At the DFT-PBEsol level, Li2MnF6 (space group P4_2/mnm) shows a net magnetization of 0.33 μ_B/atom.
At the AM05 level, Mn3FePd3Ni (space group Imm2) (-3% uniaxial strain along [100]) (remark: not the ground state) shows a net magnetization of 1.97 μ_B/atom.
According to DFT-r2SCAN, Na2CoFeO4 (space group P-3m1) has a net magnetization of 0.80 μ_B/atom.
At the DFT-HSE06 level, RuFeCTe (space group Pmn2_1) shows a net magnetization of 0.00 μ_B/atom.
At the PBE+U level, K2MgCrF7 (space group Imma) shows a net magnetization of 0.27 μ_B/atom.
At the PBE+U level, Li3Cr3SiO8 (space group P2) shows a net magnetization of 0.20 μ_B/atom.
According to DFT-r2SCAN, SrB2MnO6 (space group R-3) has a net magnetization of 0.30 μ_B/atom.
According to DFT-PBEsol, MnLi (space group Pm-3m) (remark: not the ground state) has a net magnetization of 1.81 μ_B/atom.
According to DFT-PBE, CoPd (space group R-3m) has a net magnetization of 1.07 μ_B/atom. Measurements on CoPd (phase not stated) find a saturation moment per atom of 1.16 μB.
According to DFT-PBEsol, Fe2Pt3Ni3 (space group P4mm) has a net magnetization of 1.14 μ_B/atom.
According to DFT-r2SCAN, Co5Pd2SiGe3 (space group P-6m2) (at 6 GPa) has a net magnetization of 0.56 μ_B/atom.
According to DFT (LDA), MnFe2 (space group P-3m1) has a net magnetization of 1.61 μ_B/atom.
At the DFT-PBEsol level, Ba2FeNbO6 (space group P4/mmm) (+1.2% uniaxial strain along [001]) (remark: not the ground state) shows a net magnetization of 0.39 μ_B/atom.
At the DFT-r2SCAN level, MnB3O6 (space group Ibam) shows a net magnetization of 0.40 μ_B/atom.
At the SCAN level, Ba2MnNiO6 (space group P4/mmm) (+1% uniaxial strain along [110]) shows a net magnetization of 0.52 μ_B/atom.
According to DFT-PBE, InCrO3 (space group Pna2_1) (+1.6% biaxial strain in the (100) plane) has a net magnetization of 0.60 μ_B/atom.